Simulation summary

Substitutional Hf on the Zr site (site 1 of 2) in ordered Zr0.6Ti0.4N (C2/m) (1 in 15) was studied in r2SCAN meta-GGA, where its density of states within about 0.4 eV of the Fermi level equals 0.372 states/eV per atom. B substituting for O in La2BiO2 (I4/mmm) (1 in 10) was studied in DFT-LDA, where its density of states within about 0.4 eV of the Fermi level equals 0.225 states/eV per atom. RhSnZr6 (Pm-3) was studied in DFT (PBEsol), where its density of states within about 0.4 eV of the Fermi level equals 1.103 states/eV per atom. Substitutional Ag on the Mg site in AlMgPt2 (I4/mmm) (1 in 8) was studied in TASK, where its density of states within about 0.4 eV of the Fermi level equals 0.229 states/eV per atom. A neutral Zr antisite on the Sn site (site 1 of 4) in AlMn6Sn5Zr (P-6m2) (39-atom cell) was studied in DFT (PBEsol), where its density of states within about 0.4 eV of the Fermi level equals 0.697 states/eV per atom, its spin polarisation near the Fermi level equals -1.66 % and its largest spin moment on one atom equals 2.244 μB. Bi4In5Sn2 (P2/m) was studied in WC, where its density of states within about 0.4 eV of the Fermi level equals 0.515 states/eV per atom. Substitutional Sn on the Zr site (site 3 of 3) in N6ScZr5 (C2/m) (1 in 15) was studied in HSE06 hybrid DFT, where its density of states within about 0.4 eV of the Fermi level equals 0.236 states/eV per atom. As2MnSc3Zr3 (P31m) was studied in DFT (PBEsol), where its density of states within about 0.4 eV of the Fermi level equals 1.096 states/eV per atom.